DFT results

An O atom (in H2O2Zr; bonded to H and Zr, and to Hf of the surface) of the adsorbed product of the step O-H* + O-Zr(OH)3* → (O)2Zr(OH)2* + H2O (earlier: ZrCl4 binds at O-H and loses Cl as HCl, then H2O replaces the grafted group's Cl with OH, releasing HCl (three times)) on hydroxylated monoclinic HfO2 (-111) facet with 2.3 terminal OH and 2.3 μ-OH groups per nm² (adsorbed at an areal density of 0.76/nm²) was studied in r²SCAN on r²SCAN+rVV10 geometries (remark: the product may have lower forms), where its Bader charge of O (ground state) equals -1.34 e, its Bader charge of O (with the core hole, counting its charge) equals -0.85 e and its adsorbate's gain of Bader electrons with the core hole (which overstates the charge transfer) equals 0.28.

Within r²SCAN on r²SCAN+rVV10 geometries, a surface O atom (bonded to H and Ga, and to Zr of the adsorbate; accepting an H bond from O; 0.6 Å below the adsorbate-free surface's top heavy atom) beside the adsorbed product of the step O-H* + Zr(NMe2)4 → O-Zr(NMe2)3* + HNMe2 on hydroxylated β-Ga2O3(010) at a terminal OH coverage of 5.8 nm⁻² and a bridging OH coverage of 5.8 nm⁻² (adsorbed at an areal density of 0.73/nm²) (remark: the product may have lower forms) is found to have a Bader charge of O (ground state) of -1.28 e and a Bader charge of O (with the core hole, counting its charge) of -0.85 e.